Simulation summary

Compound  Symmetry  Method  Remark  net spin moment [μ_B/atom]
NaSr2Ca2  P63/mmc  r2SCAN  the magnetic order is undecided  0.06
Lu3GaO6  R-3  r2SCAN  -  0.00
CdAlSbS  R3m  r2SCAN+rVV10  -  0.00
Al2Hf5N3  R-3m  r2SCAN  -  0.00
NbNBr2  Imm2  r2SCAN+rVV10  -  0.00
RbGeIBr2  Pmc21  r2SCAN+rVV10  -  0.00
Rb2Hf2O5  C2/m  r2SCAN  -  0.00
Bi8Te3  R-3m  rev-vdW-DF2  -  0.00
Li6CaBr8  Fm-3m  r2SCAN  -  0.00
PbLu2S4  Pnma  r2SCAN  -  0.00
spinel ZnGa2O4  -  r2SCAN+rVV10  -  0.00
RhTe6Cl3  R-3c  r2SCAN+D4  -  0.00
Li2LaAsI2  I4/mmm  r2SCAN+rVV10  -  0.00
double perovskite La2MgZrO6  -  r2SCAN  -  0.00
LaLuMn2O6  R3  r2SCAN  -  0.80
NaBaH3  Pm-3m  r2SCAN  -  0.00
AgH2F3  Immm  r2SCAN+D4  -  0.00
Lu2NBr2  P-3m1  rev-vdW-DF2  -  0.00
BiO(IO3)  P21/c  r2SCAN+D4  -  0.00
LiRh2Zn  Fm-3m  r2SCAN  the magnetic order is undecided  0.09
Li2Sn5  P4/mbm  r2SCAN  -  0.00
InOI  Pmmn  HSE06+D3  -  0.00
KF3  R-3m  r2SCAN  -  0.00
LaCo4B4  P42/n  r2SCAN  -  0.00